Simulation summary

## Zr4SiC (Imma), (001)-plane biaxial strain: +0.8%
PBEsol results
atomic volume: 19.7 Å^3/atom

## ScBN2 (R-3m)
LDA results
atomic volume: 8.1 Å^3/atom